crystal, space group, functional, Zr–I nearest-neighbor distance [Å], Eu–I nearest-neighbor distance [Å]
EuZrI6, C2/c, r²SCAN+rVV10, 2.87, 3.17